rhombohedral Pb<sub>2</sub>ScTaO<sub>6</sub> | DFT-r2SCAN | average volume per atom 13.6 Å3/atom